Computed values

We ran LAK on r2SCAN geometries on an O atom (bonded to 1 In, 1 Ga and 2 Zn; 2.89 Å from the defect) at interstitial H (charge -1; as a hydroxyl; nearest metals Ga at 2.5 Å, Zn at 2.5 Å, Ga at 2.9 Å, Zn at 2.9 Å and Zn at 3.2 Å) in low-density non-crystalline InGaZnO₄ (mass density 4.75 g/cm³) (remark: such values missed their lab check; a learned potential made the glass; metals trap two of the electrons, and in HSE06 such forms are almost never as stable as charge +1; includes a lasting rearrangement of the glass) and found that its ¹⁷O QCC (C_Q) is -2.64 MHz.